## wurtzite AlN in P63mc, No. 186, Ca atom occupying an Al lattice site next to a Zn atom occupying an Al lattice site, charge +1, spin 3/2, about Cs symmetry, nucleus: Ca with 5 N at 2.19 to 2.74 Å, part of the defect, 2.22 Å from the atom with the most spin
r2SCAN on HSE06 geometries results
remark: a state with opposed spins is lower; the ground state is unsure; the isotropic part lacks core polarization
A_iso(⁴³Ca): -11.5 MHz
anisotropic ⁴³Ca hyperfine constant b (A∥ = a + 2b): 2.49 MHz

## baddeleyite-type HfO2, Ca atom occupying a Hf lattice site next to interstitial Li, charge 0, spin 1/2, about C1 symmetry, nucleus: Ca with 7 O at 2.21 to 2.41 Å and 1 Li at 2.34 Å, part of the defect, 2.36 Å from the atom with the most spin
HSE results
remark: this charge is never the stable one; the isotropic part lacks core polarization
A_iso(⁴³Ca): -2.57 MHz
anisotropic ⁴³Ca hyperfine constant b (A∥ = a + 2b): -1.69 MHz

## alpha-Al2O3 in R-3c, Ca on Al's site next to N on O's site, charge -1, spin 1/2, about C1 symmetry, nucleus: Ca with 5 O at 2.07 to 2.29 Å and 1 N at 2.31 Å, part of the defect, 2.31 Å from the atom with the most spin
r2SCAN on HSE06 geometries results
remark: the isotropic part lacks core polarization
A_iso(⁴³Ca): -16.2 MHz
anisotropic ⁴³Ca hyperfine constant b (A∥ = a + 2b): -4.69 MHz

## beta-Ga2O3 in C2/m, Ca on Ga's site, charge 0, spin 1/2, on the Ga site with 6 O at a mean 2.00 Å, about C1 symmetry, nucleus: Ca with 6 O at 2.14 to 2.32 Å, part of the defect, 2.32 Å from the atom with the most spin
DD-PBE0 on HSE06 geometries results
remark: the isotropic part lacks core polarization
A_iso(⁴³Ca): 2.20 MHz
anisotropic ⁴³Ca hyperfine constant b (A∥ = a + 2b): -0.46 MHz